{"formula": "clean Co(0001)", "case": "reaction EtOH → OEt* + H* (by O-H scission; EtOH = ethanol), surface cell area 0.84 nm²", "xc": "optB88-vdW//r²SCAN+rVV10", "remark": "not checked against measurements", "reaction energy from the separated reactants to the adsorbed products [eV]": -1.35}
{"formula": "otherwise clean Ge(111)-2×2 with adatoms", "case": "reaction Cl* + H* → HCl(g) (recombinative desorption) at an adatom and the nearest rest atom (Ge-Cl and Ge-H), 1.66 nm² cell", "xc": "r²SCAN+rVV10", "remark": "not checked against measurements", "reaction energy with products at infinite separation [eV]": 1.46, "ΔE(ads. products), pre-desorption reaction energy [eV]": 1.16, "desorption energy of the volatile product [eV]": 0.30}